DFT results

| Formula | Case | Functional | Remark | Result |
|---|---|---|---|---|
| the reaction HCOOH* → CHOH* + O* on Ir(111) precovered with 3.9 CO per nm² | 1.03 nm² cell | r²SCAN+rVV10//rev-vdW-DF2 | the same calculation in rev-vdW-DF2 missed its lab check on clean surfaces' barriers | transition-state energy relative to the adsorbed reactant 1.12 eV; reverse activation barrier from the separately adsorbed products 0.83 eV; ETS relative to the gas-phase reactant 0.19 eV; ΔEa,app (covered − clean), with gas-phase reference states 0.21 eV |
| reaction Mo(CH2CHCH2)Cp(CO)2* → MoCp(CO)2* + CH2CHCH2* on Mo(321) precovered with 1.8 (Cp) per nm² | cell cross-section 1.67 nm^2 | RPBE//rev-vdW-DF2 | an adsorbate's ring lies on the surface, and has nearly left its metal; it may split as it lands; the barrier may be far too high, as the path may not begin at the reactant's lowest pose; DFT didn't follow the whole path | transition-state energy relative to the adsorbed reactant 0.48 eV |